Simulation summary

Ge replacing C in 4H-SiC (4H host, 1 × 10^20 cm^-3 spin-1/2 defects of charge +1 on hexagonal carbon sites, scattering by free electrons and holes omitted) was studied in HSE06 (partly with r²SCAN force constants) + T-matrix and Boltzmann transport (remark: the same calculation in r2SCAN missed its lab check on dopants that give free carriers; the defect's scattering is probably a little low; leaves out scattering by the defect's spin or reorientation; rough, as its electronic state depends on the k-points; the force constants are rough), where its average inverse relaxation time for phonon-defect scattering at 2 THz (force-constant change ΔK only) equals 1.1 ns⁻¹, its average inverse relaxation time for phonon-defect scattering at 3 THz (force-constant change ΔK only) equals 6.9 ns⁻¹, its average inverse relaxation time for phonon-defect scattering at 4 THz (force-constant change ΔK only) equals 29 ns⁻¹, its average inverse relaxation time for phonon-defect scattering at 6 THz (force-constant change ΔK only) equals 150 ns⁻¹, its average inverse relaxation time for phonon-defect scattering at 8 THz (force-constant change ΔK only) equals 220 ns⁻¹ and its average inverse relaxation time for phonon-defect scattering at 12 THz (force-constant change ΔK only) equals 100 ns⁻¹.